* ScFeCo2C (P4/mmm, no. 123): r²SCAN logarithmic volume derivative of the magnetic moment 2.53, bulk modulus 166 GPa
* TlTaSi3O9 (P-6c2, no. 188): r²SCAN Tl 6s PDOS per atom integrated over occupied states 1.9, thallium 6s band centre (filled states only, valence band top at zero) -1.90 eV, Tl 6p PDOS per atom integrated over occupied states 0.4, thallium 6p band centre (filled states only, valence band top at zero) -2.60 eV, Ta 5d PDOS per atom integrated over occupied states 2.3, tantalum 5d band centre (filled states only, valence band top at zero) -4.06 eV
* Rb3Al2As3 (P2_1/m, no. 11): r2SCAN with spin–orbit coupling VB spin splitting 0.00 meV, valence-band spin-splitting constant 0.00 eV Å, conduction-electron spin splitting 0.00 meV, k-linear conduction-band spin-splitting coefficient 0.00 eV Å
* Ca8RhAg2 (C2/m): r²SCAN Ca–Rh nearest-neighbor distance 2.75 Å, Ca–Ag nearest-neighbor distance 3.05 Å
* TaMnNiPt (Pmmm, no. 47): r²SCAN magnitude of the Ta spin magnetic moment with spin-orbit coupling 0.56 μ_B, magnitude of the Mn spin magnetic moment with spin-orbit coupling 2.80 μ_B, spin contribution to the total magnetic moment with SOC 1.95 μB per formula unit
* AgCuAlF6 (P-31c, no. 163): r2SCAN shifted to the HSE06 gap ordinary refractive index at 589 nm 1.55, refractive index along the c axis at 589 nm 1.53
* Ca6Ag5Au (Cmmm): r²SCAN plasma energy ħω_p 5.77 eV, Fermi-surface rms average of vF 6.46 ×10⁵ m/s, electrical resistivity times electron MFP 10.5 ×10⁻¹⁶ Ω m², smallest principal plasma frequency 5.73 eV, maximum plasma frequency 5.81 eV, resistivity–mean free path product along the best axis 10.4 ×10⁻¹⁶ Ω m²
* C8H23AgN2O5 (P-1, no. 2): r2SCAN+rVV10 me* (6° from [100]) 1.6 m0, effective mass of electrons at an angle of 16° to the crystallographic b axis 4.9 m0, effective mass of electrons along the ab-plane normal 40 m0
* Sc2C (Pnnm, no. 58): r²SCAN E_form -0.49 eV/atom
* Ca2SnS4 (Ama2, no. 40): r2SCAN+rVV10 E_form -1.56 eV/atom
* K2Te3 (Pnma, no. 62): r2SCAN+rVV10 stiffness matrix element C44 9.9 GPa, stiffness matrix element C55 16.0 GPa, stiffness matrix element C66 8.3 GPa
* Sr3MoO6 (C2/m, no. 12): r²SCAN average net Bader charge per Sr atom 1.62 e, average net Bader charge per Mo atom 2.90 e, average net Bader charge per O atom -1.29 e